Q: What does ωB97M-V//r2SCAN+rVV10 give for the reaction Si-H* + Si(nPr)Cl3 → Si-Si(nPr)Cl2* + HCl (ligand exchange on a hydrogen-ended surface) on dimerized Si(100)-(2×1), θ(H) = 1 ML, one H on every dimer atom (surface supercell of 1.18 nm²) (remark: not checked against measurements)?
A: The E_ads before reaction (negative = bound) is -0.47 eV, the E_rxn (separated products vs. separated reactants) is 0.41 eV, the reaction energy excluding product desorption (separated reactants to adsorbed products) is 0.20 eV and the desorption energy of the gaseous product is 0.21 eV.

Q: What does HSE06-D3(BJ)//r2SCAN+rVV10 give for the etch step (*O)2Si(OH)2 + HF(g) → (*O)2SiF(OH) + H2O(g) (HF replacing OH, with a neighbouring group of the surface as the proton's relay) on hydroxylated α-quartz SiO2(0001) with 9.7 geminal silanols per nm² (cell area 1.44 nm²) (remark: not checked against measurements)?
A: The E_ads before reaction (negative = bound) is -0.55 eV, the reaction energy at infinite separation of both reactants and products is -0.07 eV, the E(adsorbed products) − E(separated reactants) is -0.37 eV and the product desorption energy is 0.31 eV.